Calculated properties

| compound | case | method | remark | result |
|---|---|---|---|---|
| reaction Ru(Me-amd)2(CO)* → Ru(Me-amd)(CO)* + Me-amd* on Ru(10-11) | Me-amd: N,N'-dimethylacetamidinate | r2SCAN+rVV10//rev-vdW-DF2 | this method puts whole depositions too far uphill; close to its periodic image, so may depend on the cell's size | reaction energy (each species adsorbed separately) -0.67 eV |
| the gas-phase dissociative electron attachment e⁻ + GaFI → GaI⁻ + F | - | B2GP-PLYP-D3(BJ)//ωB97X-D3(BJ) | not checked against measurements | thermochemical threshold energy at 0 K 2.82 eV |
| the reaction 179/14 Ni2Si(s) + Ni(dmap)2(g) → 6/7 Ni31Si12(s) + 1/2 Si3N4(s) + SiO2(s) + 4 C(s) + 6 CH4(g) | dmap: 1-dimethylamino-2-propoxide | RPBE//rev-vdW-DF2 | this method missed its lab check, putting depositions too far uphill | electronic reaction energy -9.22 eV; reaction free energy with each gas at 1 bar (200 °C) -12.95 eV; reaction free energy with each gas at 1 bar (300 °C) -13.61 eV; reaction free energy with each gas at 1 bar (400 °C) -14.25 eV |
| decomposition of surface-bound Rh(CH2CHCH2)3 to surface-bound Rh(CH2CHCH2)2(CH2CHCH) and H on Rh(111) with 3.8 coadsorbed NH per nm² | 1.57 nm² cell | RPBE//rev-vdW-DF2 | any barrier to entering the layer is left out | energy of the transition state relative to the gas-phase reactant 1.67 eV |